Computed values

PBEsol predicts that Cd substituting for Sc (site 3 of 3) in YSc5N6 [P-3m1] (1 in 15) (remark: doubtful) has a density of states within about 0.4 eV of the Fermi level of 0.129 states/eV per atom.

WC gives hexagonal Laves phase TaCr2 a density of states within about 0.4 eV of the Fermi level of 0.954 states/eV per atom.